Calculated properties

Hf₂ZrTiO₈ (hafnium zirconium titanium oxide) (space group Pm), Nb_Hf center (site 1 of 2), 1 out of 4 / PBEsol / cell parameter a 5.699 Å / b 3.380 Å / c lattice constant 7.275 Å / average distance from the dopant site to its 7 nearest neighbors 2.078 Å / relative variation of the volume per atom -0.689 %
Ca₂N (calcium nitride), (11-20) film, approximately 9 Å thick / PBEsol / cell parameter a 6.170 Å / b 6.669 Å / average nearest-neighbor distance ⟨dNN⟩ 2.261 Å / thickness excluding van der Waals radii 7.040 Å